First-principles data

1. Ga₃Al₂P₃Sb₂ in Imm2, under biaxial strain of -2% in the (001) plane: PET-OMat-S (machine-learned potential) V/N 23.6 Å3/atom
2. YScN₂ in Pmmn, under biaxial strain of +1.5% in the (001) plane: DFT-PBEsol E_strain 6.978 meV atom⁻¹, average in-plane stress (σ_xx + σ_yy)/2 (tensile > 0) 5.991 GPa